First-principles data

Q: What does r2SCAN+D3(BJ) give for HfS$_8$Sn$_2$Zr in P2/m, No. 10 (1 + 1 superlattice)?
A: The density is 4.608 g/cm³, the mean distance to the nearest neighbour is 2.548 Å, the lattice constant a is 6.384 Å, the lattice constant b is 3.642 Å, the lattice constant c is 11.84 Å and the β of the conventional cell is 91.15 °.

Task: estimate the r2SCAN+rVV10 result for AsTeY in Pnma, No. 62 (remark: doubtful: it includes the strain energy of another functional's geometry).
Answer: energy of formation -1.36 eV/atom

Q: What does r2SCAN give for V2SiGeO4 in R-3m (2 + 2 superlattice)?
A: The volume is 11.3 Å³/atom.

Task: estimate the HSE06 result for AgPd$_2$Zn in P4/mmm, No. 123.
Answer: energy of formation -0.49 eV/atom